Computed values

Crystal; Space group; Theory; Remark; net magnetic moment μ [μB/atom]
orthorhombic K2NiO2; Immm; r²SCAN+U; -; 0.00
triclinic MnP5Si; P1; PBEsol; -; 0.00
orthorhombic BiO10Ta3; Pmm2; r²SCANh; -; 0.00
cubic AlRhZn2; Fm-3m; r2SCAN; -; 0.00
monoclinic iron tungstate (FeWO4); P2/c; r2SCAN; -; 0.67
monoclinic B3Rh4Sr2; C2; r2SCAN; -; 0.00
monoclinic lutetium tungstate (Lu2W3O12); Pm; r2SCAN; -; 0.00
Pr6YGa; P4/mmm; r2SCAN; 4f moments left out; 0.00
FeSn2SbO8; Immm; r²SCAN+U; -; 0.00
rhombohedral Sn2Te3; R-3m; rev-vdW-DF2; -; 0.00
monoclinic CrGa5Li5Mn4Te15; Cm; r2SCAN; the magnetic order is undecided; 0.13
Rh3Te4; P63/mmc; vdW-DF-cx; -; 0.00
Ba5Nb2O9; P63/mmc; HSE06; -; 0.00
tetragonal CuHfSi2; P4/nmm; PBEsol; -; 0.00
rhombohedral LiSn3Te5Y; R3m; HSE06+D3; -; 0.00
trigonal GaBCH3F3; P-3m1; r²SCAN+D4; -; 0.00
rhombohedral Ba6F6O6W; R-3; r2SCAN; -; 0.00
MgBe2Cl6; I-42d; HSE06; -; 0.00
monoclinic O8SnZr3; P2; HSE06; -; 0.00
trigonal Al3HgZn2; P-3m1; r2SCAN; -; 0.00
Li2AsP; P21/c; r2SCAN; -; 0.00
monoclinic HfO6Te2; P2_1/c; r²SCAN+rVV10; -; 0.00
trigonal FeMn3S4; P-3m1; r2SCAN; -; 0.12
triclinic CuMnO7Pt2; P-1; r²SCAN+U; the magnetic order is undecided; 0.18
orthorhombic LiN3Ti2; Cmcm; r2SCAN; -; 0.00
trigonal Bi3Ni2O9Ta; P3c1; r²SCAN+U; -; 0.00
Na2Zn9Al8; P63/mmc; r2SCAN; -; 0.00
Cs2Sn2S3; I213; r2SCAN; -; 0.00
orthorhombic GaIn2N3; Cmc2_1; r²SCAN+rVV10; -; 0.00
tetragonal Cs8Pt; I4/m; r2SCAN; -; 0.00
monoclinic B15BeDy4Mn3V; Pm; r2SCAN; 4f moments left out; 0.00
trigonal tin sesquiselenide (Sn2Se3); P-3m1; rev-vdW-DF2; -; 0.00